First-principles data

Formula & Space group & Theory & σ_abs/V for a small spherical nanoparticle in water at λ = 400–700 nm [μm²/μm³] & σ_abs/V for a small spherical nanoparticle in water at λ = 700–1350 nm [μm²/μm³] \\
\hline
RhPd2Al3 & P4/mmm & r2SCAN & 29 & 5.1 \\
ordered Ta0.5Nb0.5Pd3 & No. 25 & r2SCAN & 8.4 & 3.5 \\
Au4Sn2Bi3 & C2/m & r²SCAN+rVV10 & 7.7 & 1.8 \\
Al2Pt7Sr3 & No. 166 & r2SCAN & 20 & 4.7 \\
MgRu6P4 & P-6m2 & r2SCAN & 14 & 4.5 \\
MoRu5Zr6 & No. 65 & r2SCAN & 9.2 & 4.8 \\
Ge2N2Sr3 & No. 11 & r2SCAN & 10 & 7.2 \\
DyNi2Ge2 & I4/mmm & r2SCAN & 20 & 8.5 \\
InRhSnSr & No. 160 & r2SCAN & 28 & 8.5 \\
FePtW2 & No. 139 & r2SCAN & 11 & 3.1 \\
Ni6PtV2 & No. 12 & r2SCAN & 7.8 & 2.3 \\
CuGa2NiSr2 & No. 72 & r2SCAN & 29 & 7.0 \\
In8Se & I4/mmm & r2SCAN & 8.4 & 1.9 \\
CeGa & No. 63 & r2SCAN & 20 & 5.1 \\
Ac4ThP5 & I4/m & r²SCAN+rVV10 & 10 & 3.5 \\
Ru5Si3 & No. 193 & r2SCAN & 13 & 4.4 \\